Relaxed structures from a DFT study of Sc on Al's site at the threading screw (c-type) dislocation in AlN (P63mc)

They can include metastable forms and reference structures, such as a clean host or a free molecule. Learned potentials proposed many of the starting structures, and made any amorphous part.

The defect in the dipole's cell (Al335N336Sc, charge -2), relaxed in r2SCAN:
672
Lattice="17.0646 -18.8737 2.4891 20.2065 18.8737 -2.4891 0 0 9.9566" pbc="T T T"
N 26.642 11.691 -1.406
N 17.386 11.659 -1.337
N 15.872 14.306 -1.349
N 20.461 11.69 -1.2
N 23.551 11.696 -1.226
N 18.908 14.405 -1.089
Al 14.235 9.887 -1.035
N 22.002 14.404 -1.034
Al 26.668 9.885 -0.865
Al 15.807 7.221 -0.83
Al 17.356 9.881 -0.77
Al 15.801 12.541 -0.832
N 20.438 17.109 -0.767
Al 18.908 7.187 -0.652
Al 25.119 7.191 -0.748
Al 20.454 9.887 -0.653
Al 23.56 9.888 -0.685
Al 25.113 12.581 -0.663
Al 17.357 4.503 -0.563
Al 22.015 7.186 -0.625
Al 18.893 12.587 -0.62
Al 22.001 12.586 -0.564
Al 20.467 4.492 -0.476
Al 23.585 4.483 -0.536
Al 17.317 15.269 -0.494
Al 20.436 15.279 -0.369
N 34.381 1.826 -0.207
N 4.907 4.503 -0.095
Al 1.788 0.883 0.115
Al 4.886 0.882 0.108
N 7.975 4.606 0.103
Al 26.564 -0.952 0.208
Al 14.125 -0.917 0.2
Al 35.948 0.881 0.173
N 31.245 1.875 0.189
N 9.331 2.068 0.179
Al 7.933 0.927 0.263
Al 32.803 0.88 0.344
N 32.856 4.549 0.253
N 9.595 7.193 0.398
Al 15.774 -3.574 0.496
Al 25.086 -3.605 0.479
Al 6.446 3.594 0.492
N 11.151 9.872 0.528
N 29.768 -4.552 0.612
N 11.067 -4.49 0.612
Al 29.653 -1.534 0.648
N 11.158 4.494 0.589
Al 11.064 1.501 0.676
N 29.724 4.527 0.696
Al 12.668 -3.519 0.831
Al 7.976 6.344 0.809
N 12.711 7.194 0.753
Al 26.599 -6.367 0.861
Al 28.069 -3.818 0.87
Al 9.445 3.767 0.888
N 28.189 7.205 0.887
N 14.262 9.887 0.866
N 31.464 -1.968 1.047
N 12.875 1.958 1.041
Al 31.333 3.571 0.96
N 26.633 9.885 1.035
N 7.975 -4.48 1.07
N 14.286 4.549 1.093
N 26.623 4.499 1.114
N 15.822 7.204 1.071
N 17.371 9.889 1.129
N 15.823 12.58 1.059
Al 11.132 -6.276 1.191
Al 29.739 -6.309 1.249
N 9.555 -1.735 1.237
N 28.183 1.774 1.185
Al 11.12 6.3 1.163
N 18.91 7.177 1.248
N 25.087 7.192 1.15
N 20.455 9.894 1.248
N 23.544 9.897 1.215
N 25.089 12.599 1.239
Al 9.572 -8.981 1.333
N 17.354 4.47 1.337
Al 29.783 6.293 1.297
N 22.001 7.182 1.277
Al 12.676 8.997 1.305
N 18.909 12.61 1.28
N 21.998 12.604 1.336
N 4.896 -4.472 1.361
N 20.453 4.468 1.426
N 23.552 4.472 1.367
Al 14.225 11.697 1.449
N 17.341 15.328 1.395
Al 9.561 -3.616 1.527
N 6.421 -1.773 1.544
N 25.091 1.767 1.536
Al 28.219 3.614 1.546
Al 28.222 8.986 1.477
N 20.443 15.307 1.528
Al 8.013 -6.296 1.564
Al 31.337 -3.683 1.586
N 15.777 1.748 1.575
Al 12.708 3.681 1.558
Al 14.241 6.344 1.569
Al 26.668 6.295 1.639
Al 15.79 9.008 1.612
N 3.34 -1.768 1.689
N 34.374 -1.751 1.682
N 18.89 1.766 1.66
N 22 1.765 1.66
Al 25.106 8.982 1.723
Al 17.338 11.691 1.742
Al 26.649 11.654 1.677
Al 15.722 14.413 1.71
Al 17.342 6.296 1.807
Al 18.897 8.987 1.797
Al 22.003 8.986 1.835
Al 6.46 -3.608 1.931
Al 15.781 3.608 1.91
Al 25.127 3.594 1.939
Al 20.454 6.288 1.906
Al 23.563 6.286 1.854
Al 20.44 11.691 1.876
Al 23.55 11.684 1.851
N 17.306 -0.929 1.986
N 20.422 -0.926 1.965
N 23.51 -0.939 1.978
Al 29.499 0.838 1.993
N 1.788 0.926 2.016
N 4.893 0.93 2.014
Al 18.857 14.399 1.988
Al 21.986 14.382 2.043
Al 3.345 -3.599 2.093
N 14.1 -0.973 2.12
N 26.511 -0.952 2.064
N 7.941 0.942 2.129
N 35.942 0.932 2.069
Al 18.897 3.599 2.066
Al 22.013 3.593 2.074
Al 7.869 -0.883 2.241
Al 10.66 -0.71 2.214
Al 14.147 0.949 2.186
Al 26.604 0.878 2.186
N 32.768 0.946 2.248
N 18.872 -3.61 2.253
N 21.981 -3.619 2.257
N 29.447 -0.901 2.307
Al 17.329 0.912 2.33
Al 23.561 0.902 2.324
Al 20.41 17.076 2.301
N 18.863 -14.375 2.353
N 20.427 -6.298 2.433
N 15.756 -3.613 2.392
N 25.087 -3.638 2.386
Al 32.693 -0.996 2.361
Al 1.777 -0.91 2.402
Al 4.878 -0.911 2.355
Al 35.917 -0.912 2.416
Al 20.449 0.908 2.353
N 10.972 1.005 2.439
N 6.467 3.619 2.399
N 15.747 -14.365 2.458
N 17.315 -11.682 2.533
N 20.422 -11.682 2.495
N 18.873 -8.988 2.526
N 17.321 -6.294 2.495
N 23.538 -6.316 2.517
N 23.517 -11.656 2.607
N 15.771 -8.989 2.646
N 21.977 -8.985 2.551
N 14.21 -11.655 2.717
N 25.094 -9.011 2.724
N 14.211 -6.328 2.701
N 12.639 -3.673 2.736
N 28.163 -3.725 2.717
Al 15.748 -1.763 2.728
Al 18.876 -1.779 2.656
Al 21.979 -1.786 2.659
Al 3.337 1.779 2.696
N 9.55 3.695 2.748
N 8.021 6.321 2.709
N 26.637 -6.349 2.76
Al 25.043 -1.796 2.757
Al 34.369 1.749 2.845
Al 6.424 1.784 2.789
Al 17.308 -15.297 2.905
Al 20.411 -15.298 2.874
N 12.647 -8.976 2.903
Al 20.432 -4.479 2.903
Al 28.05 -1.858 2.909
N 31.303 3.711 2.852
Al 18.87 -12.599 3.05
N 11.085 -11.657 3.019
Al 17.333 -4.474 2.967
Al 23.533 -4.492 2.972
Al 4.898 4.482 2.981
Al 14.207 -15.298 3.088
Al 21.964 -12.591 3.089
Al 20.424 -9.889 3.113
Al 18.883 -7.183 3.072
Al 21.976 -7.181 3.089
N 11.085 -6.291 3.093
N 29.765 -6.31 3.146
Al 9.488 1.851 3.058
N 11.16 6.273 3.064
Al 15.771 -12.594 3.16
Al 17.333 -9.896 3.158
Al 23.511 -9.877 3.221
N 9.535 -8.976 3.232
Al 15.793 -7.196 3.203
Al 14.245 -4.529 3.183
Al 26.61 -4.532 3.239
Al 7.972 4.521 3.234
N 29.741 6.316 3.197
N 12.713 8.967 3.206
Al 14.233 -9.878 3.345
Al 25.068 -7.207 3.26
Al 12.727 -1.949 3.319
Al 32.896 4.546 3.306
N 14.271 11.672 3.348
Al 12.679 -12.567 3.412
N 9.421 -3.719 3.396
N 31.319 -3.625 3.424
Al 31.394 1.97 3.43
N 28.116 3.69 3.433
N 28.193 8.998 3.377
Al 26.633 -9.884 3.465
Al 12.681 -7.191 3.491
N 7.955 -6.323 3.465
N 12.676 3.526 3.455
N 14.255 6.27 3.464
N 26.623 6.318 3.54
Al 9.566 7.191 3.469
N 15.814 8.973 3.51
Al 11.124 -9.884 3.641
Al 28.186 -7.195 3.561
N 25.086 8.992 3.623
Al 11.129 9.891 3.608
N 17.376 11.675 3.638
N 26.635 11.676 3.578
N 15.852 14.383 3.608
Al 11.101 -4.505 3.678
Al 29.744 -4.48 3.703
N 29.7 1.262 3.738
Al 11.076 4.497 3.686
N 17.356 6.266 3.706
N 18.913 8.971 3.696
N 22.002 8.981 3.737
N 6.423 -3.574 3.841
N 10.959 -1.37 3.807
N 15.795 3.563 3.801
N 25.09 3.566 3.847
Al 29.765 4.511 3.77
N 20.454 6.269 3.806
N 23.544 6.272 3.756
Al 12.668 7.193 3.842
N 20.458 11.69 3.777
N 23.549 11.698 3.752
Al 9.566 -7.201 3.851
Al 14.231 9.893 3.943
N 18.913 14.401 3.89
N 22.008 14.405 3.944
N 3.333 -3.57 3.992
N 26.598 0.846 4.049
N 18.897 3.571 3.964
N 21.997 3.568 3.974
Al 28.221 7.202 3.959
N 7.894 -0.868 4.087
N 14.14 0.869 4.101
Al 14.208 4.491 4.147
Al 15.784 7.194 4.146
Al 26.662 9.877 4.117
Al 15.795 12.587 4.113
Al 7.961 -4.591 4.186
Al 9.281 -2.051 4.219
N 17.322 0.878 4.223
N 23.544 0.869 4.225
Al 28.048 1.973 4.202
Al 26.646 4.552 4.222
Al 25.104 7.204 4.232
Al 17.344 9.885 4.202
N 20.471 17.111 4.204
N 1.779 -0.877 4.299
N 4.87 -0.877 4.254
N 35.931 -0.865 4.303
N 32.733 -0.783 4.278
N 20.442 0.878 4.252
Al 12.484 1.774 4.261
Al 18.895 7.186 4.323
Al 20.449 9.887 4.325
Al 23.555 9.892 4.293
Al 25.113 12.583 4.315
Al 4.89 -4.501 4.439
Al 17.328 4.494 4.412
Al 23.565 4.488 4.445
Al 22.006 7.188 4.354
Al 18.892 12.586 4.357
Al 22.001 12.587 4.414
Sc 30.476 -1.16 4.51
Al 20.452 4.491 4.501
Al 17.34 15.289 4.464
N 15.813 -1.82 4.623
N 18.901 -1.809 4.555
N 22.014 -1.814 4.56
N 3.366 1.807 4.596
Al 15.724 1.805 4.596
Al 20.446 15.28 4.602
Al 6.419 -1.808 4.68
N 25.149 -1.823 4.659
Al 34.28 -1.757 4.701
N 6.505 1.805 4.69
Al 18.883 1.805 4.729
Al 22.009 1.799 4.738
Al 25.126 1.785 4.651
N 34.42 1.843 4.745
N 17.308 -15.261 4.805
N 20.42 -15.264 4.775
N 20.445 -4.5 4.803
N 28.319 -1.909 4.784
Al 3.327 -1.806 4.772
N 18.874 -12.579 4.95
N 17.336 -4.502 4.866
N 23.565 -4.511 4.875
N 9.686 1.852 4.915
N 4.93 4.494 4.883
N 14.191 -15.258 4.983
N 21.981 -12.575 4.99
N 20.433 -9.886 5.014
N 18.885 -7.194 4.973
N 21.994 -7.193 4.991
Al 20.461 -0.885 5.043
N 15.76 -12.571 5.06
N 17.329 -9.893 5.058
N 23.539 -9.883 5.12
N 15.791 -7.218 5.102
N 14.27 -4.605 5.079
N 26.687 -4.535 5.131
N 12.917 -2.066 5.15
Al 17.361 -0.88 5.058
Al 23.582 -0.887 5.066
Al 26.79 -0.94 5.135
Al 1.798 0.883 5.093
Al 4.919 0.879 5.096
Al 35.959 0.884 5.146
N 8.051 4.508 5.124
Al 17.29 -17.097 5.212
N 14.214 -9.864 5.243
N 25.107 -7.214 5.157
Al 14.315 -0.923 5.227
Al 8.115 0.922 5.192
N 32.896 4.628 5.202
N 12.658 -12.521 5.303
Al 18.9 -3.576 5.332
Al 22.005 -3.581 5.334
N 31.502 2.102 5.271
Al 18.863 -14.398 5.431
N 26.667 -9.897 5.364
N 12.651 -7.192 5.393
Al 32.892 0.925 5.356
N 9.607 7.182 5.367
Al 15.76 -14.399 5.536
N 11.094 -9.872 5.541
N 28.238 -7.211 5.459
Al 20.44 -6.276 5.512
Al 15.8 -3.59 5.458
Al 25.115 -3.588 5.473
Al 6.469 3.576 5.486
N 11.155 9.863 5.506
Al 17.329 -11.697 5.611
Al 20.422 -11.69 5.573
Al 18.884 -8.985 5.604
Al 21.977 -8.978 5.632
Al 17.346 -6.281 5.57
Al 23.543 -6.282 5.6
N 11.091 -4.491 5.577
N 29.834 -4.488 5.618
N 11.178 4.493 5.58
Al 23.511 -11.674 5.695
Al 15.799 -8.996 5.726
Al 11.187 -1.493 5.654
N 29.728 4.544 5.672
N 12.707 7.181 5.739
Al 14.238 -11.666 5.792
Al 25.083 -8.991 5.803
N 9.539 -7.189 5.751
Al 14.272 -6.34 5.794
Al 26.647 -6.298 5.831
Al 28.223 -3.541 5.797
Al 29.824 1.297 5.817
Al 9.576 3.526 5.808
Al 8.015 6.289 5.78
N 14.265 9.87 5.842
Al 12.803 -3.762 5.865
N 28.185 7.225 5.859
Al 12.68 -8.986 5.981
N 9.375 -1.953 6.03
N 28.037 1.936 6.027
Al 31.41 3.758 5.997
N 14.274 4.483 6.03
N 15.817 7.181 6.042
N 26.642 9.909 6.016
N 15.855 12.526 6.013
Al 11.126 -11.672 6.103
N 7.965 -4.544 6.09
N 26.622 4.544 6.123
N 25.085 7.21 6.132
N 17.377 9.866 6.101
Al 11.13 -6.293 6.157
Al 29.751 -6.263 6.221
N 12.693 1.742 6.197
Al 11.116 6.281 6.153
N 18.912 7.171 6.225
N 20.46 9.889 6.226
N 23.547 9.904 6.193
N 25.102 12.611 6.214
Al 9.574 -8.987 6.308
N 4.897 -4.467 6.339
N 17.355 4.472 6.315
N 23.557 4.467 6.346
Al 29.776 6.318 6.269
N 22.005 7.181 6.256
Al 12.679 8.985 6.283
N 18.921 12.595 6.26
N 22.008 12.604 6.314
N 20.459 4.467 6.403
Al 14.241 11.672 6.42
N 17.383 15.304 6.373
Al 9.541 -3.673 6.549
N 15.826 1.775 6.5
Al 12.687 3.623 6.488
Al 14.236 6.301 6.523
Al 28.226 9.003 6.457
N 20.468 15.304 6.502
Al 8.008 -6.337 6.566
Al 31.365 -3.559 6.567
N 6.474 -1.744 6.576
N 31.492 -1.726 6.598
N 34.486 -1.75 6.6
N 25.131 1.736 6.553
N 18.908 1.768 6.631
N 22.017 1.761 6.641
Al 28.212 3.651 6.585
Al 26.665 6.326 6.632
Al 15.792 8.988 6.585
N 3.363 -1.764 6.673
Al 25.112 8.999 6.704
Al 17.361 11.653 6.72
Al 26.672 11.689 6.655
Al 15.843 14.279 6.725
Al 17.344 6.294 6.784
Al 23.568 6.285 6.832
Al 18.905 8.976 6.774
Al 22.009 8.986 6.813
Al 23.562 11.69 6.829
Al 6.468 -3.603 6.91
N 20.458 -0.927 6.944
Al 15.788 3.611 6.887
Al 25.139 3.587 6.915
Al 20.459 6.285 6.884
Al 20.453 11.683 6.855
N 17.354 -0.928 6.964
N 23.578 -0.94 6.96
N 1.812 0.928 6.994
N 4.935 0.931 6.992
Al 18.903 3.599 7.04
Al 18.897 14.38 6.966
Al 22.008 14.38 7.021
N 17.311 -17.059 7.112
Al 3.353 -3.597 7.074
N 26.789 -1.012 7.054
N 14.31 -0.937 7.091
N 35.972 0.941 7.054
N 8.143 0.976 7.113
Al 22.02 3.591 7.054
N 18.891 -3.611 7.232
N 22.002 -3.62 7.233
Al 8.104 -0.945 7.181
Al 11.574 0.732 7.176
Al 14.371 0.89 7.199
Al 26.765 0.905 7.155
N 32.886 0.982 7.236
N 18.873 -14.376 7.332
Al 4.92 -0.909 7.336
Al 33.011 -0.871 7.321
Al 30.258 -0.517 7.253
Al 17.367 0.913 7.303
Al 20.468 0.908 7.331
Al 23.589 0.9 7.31
Al 20.462 17.067 7.29
N 15.76 -14.356 7.436
N 20.438 -6.3 7.412
N 15.78 -3.615 7.364
N 25.118 -3.639 7.367
N 11.286 -0.985 7.406
Al 1.805 -0.908 7.379
Al 35.985 -0.906 7.391
N 6.487 3.614 7.382
N 17.324 -11.679 7.511
N 20.433 -11.686 7.474
N 18.88 -8.989 7.504
N 21.987 -8.993 7.531
N 17.331 -6.296 7.471
N 23.549 -6.312 7.499
N 23.542 -11.686 7.591
N 15.779 -8.981 7.626
Al 18.908 -1.78 7.637
Al 22.017 -1.786 7.633
N 14.226 -11.629 7.691
N 25.101 -9.016 7.699
N 26.658 -6.357 7.719
N 14.228 -6.314 7.694
N 12.698 -3.686 7.725
N 28.236 -3.701 7.704
Al 15.822 -1.78 7.748
Al 25.15 -1.784 7.689
Al 3.362 1.78 7.67
Al 6.494 1.766 7.724
N 9.605 3.676 7.714
N 8.032 6.328 7.672
N 29.775 1.2 7.815
Al 17.316 -15.295 7.882
Al 20.424 -15.299 7.851
N 12.65 -8.965 7.881
Al 17.348 -4.479 7.942
Al 20.447 -4.479 7.881
Al 34.42 1.796 7.852
N 31.342 3.746 7.871
Al 18.877 -12.599 8.028
N 11.091 -11.64 8.004
Al 23.551 -4.485 7.955
Al 12.758 -1.84 8.026
Al 4.909 4.474 7.962
Al 14.213 -15.277 8.051
Al 15.778 -12.585 8.136
Al 21.976 -12.6 8.07
Al 17.338 -9.893 8.137
Al 20.431 -9.893 8.092
Al 18.89 -7.184 8.051
Al 21.985 -7.185 8.068
N 11.09 -6.264 8.058
N 29.781 -6.333 8.119
N 11.163 6.291 8.056
Al 23.525 -9.894 8.196
N 9.539 -8.955 8.21
Al 15.804 -7.191 8.19
Al 25.082 -7.209 8.229
Al 14.275 -4.512 8.21
Al 26.64 -4.541 8.173
Al 7.998 4.531 8.162
N 29.74 6.318 8.168
N 12.715 8.973 8.183
Al 14.241 -9.862 8.324
Al 28.197 -1.961 8.268
Al 31.348 1.919 8.27
Al 9.514 1.954 8.302
Al 32.924 4.551 8.321
N 14.273 11.659 8.322
Al 12.704 -12.52 8.396
Al 26.636 -9.897 8.44
N 31.44 -3.78 8.446
N 9.572 -3.517 8.447
N 12.827 3.722 8.358
N 14.295 6.324 8.424
N 28.195 8.998 8.356
Al 12.685 -7.179 8.464
Al 28.191 -7.206 8.537
N 7.995 -6.264 8.461
N 28.198 3.584 8.482
N 26.644 6.293 8.529
Al 9.566 7.19 8.452
N 15.827 8.986 8.486
Al 11.126 -9.867 8.623
Al 11.146 4.507 8.645
N 25.095 8.988 8.602
Al 11.123 9.875 8.586
Al 11.173 -4.486 8.674
Al 29.778 -4.536 8.681
N 17.369 6.274 8.687
N 23.554 6.268 8.732
N 18.921 8.968 8.676
N 22.007 8.979 8.715
Al 9.583 -7.18 8.842
N 6.455 -3.559 8.801
N 29.874 -1.32 8.802
N 11.284 1.38 8.778
N 15.826 3.576 8.797
N 25.107 3.558 8.81
Al 29.797 4.521 8.76
N 20.463 6.268 8.784
Al 12.683 7.203 8.809
N 18.916 3.571 8.94
Al 28.228 7.199 8.945
N 3.356 -3.57 8.972
N 14.348 0.872 9.046
N 22.011 3.567 8.953
Al 8.042 -4.483 9.144
Al 31.56 -2.03 9.144
N 8.11 -0.864 9.097
N 26.74 0.836 9.065
Al 14.287 4.594 9.145
N 4.929 -0.875 9.229
N 32.993 -0.834 9.175
N 17.374 0.879 9.203
N 20.464 0.878 9.23
N 23.577 0.869 9.204
Al 28.45 1.755 9.16
Al 12.963 2.056 9.185
Al 26.689 4.493 9.181
Al 9.764 -1.769 9.263
N 1.815 -0.878 9.278
N 35.998 -0.875 9.293
Al 4.923 -4.49 9.415
N 18.869 -1.808 9.537
N 21.976 -1.819 9.53
Al 6.525 -1.801 9.596
N 25.048 -1.847 9.579
N 3.345 1.81 9.569
N 6.433 1.822 9.621
Al 15.825 1.812 9.635
Al 25.195 1.784 9.588
Al 3.371 -1.805 9.744
N 15.734 -1.803 9.65
Al 34.426 -1.803 9.742
Al 18.916 1.808 9.715
Al 22.034 1.8 9.714
N 17.32 -15.256 9.783
N 20.432 -15.263 9.751
N 17.309 -4.494 9.845
N 20.427 -4.5 9.781
N 18.875 -12.576 9.928
N 23.535 -4.521 9.854
N 12.552 -1.848 9.884
N 14.211 -15.233 9.955
N 15.765 -12.56 10.037
N 21.984 -12.582 9.97
N 17.322 -9.881 10.037
N 20.428 -9.887 9.992
N 18.873 -7.189 9.952
N 21.98 -7.198 9.967
Al 17.321 -0.877 10.048
Al 20.436 -0.885 10.021
Al 23.53 -0.893 10.03
N 23.53 -9.894 10.093
N 25.076 -7.252 10.128
N 15.766 -7.187 10.087
N 26.584 -4.659 10.064
N 14.19 -4.506 10.101
N 27.916 -2.146 10.095
Al 17.314 -17.089 10.191
N 14.211 -9.856 10.223
N 12.669 -12.517 10.293
N 26.661 -9.904 10.342
Al 18.881 -3.575 10.31
Al 21.985 -3.582 10.312
Al 18.873 -14.395 10.409
N 12.637 -7.181 10.362
N 28.217 -7.233 10.441
Al 15.775 -14.384 10.512
N 11.093 -9.865 10.52
Al 20.431 -6.276 10.489
Al 17.33 -11.688 10.589
Al 20.424 -11.691 10.551
Al 18.88 -8.981 10.582
Al 21.973 -8.982 10.607
Al 17.334 -6.272 10.553
Al 23.529 -6.292 10.572
Al 23.513 -11.681 10.664
Al 15.789 -8.977 10.706
N 9.541 -7.179 10.739
Al 14.244 -11.657 10.777
Al 25.068 -9.013 10.78
Al 14.231 -6.285 10.766
Al 12.678 -8.974 10.959
Al 11.127 -11.668 11.077
N 17.3 -17.059 12.092
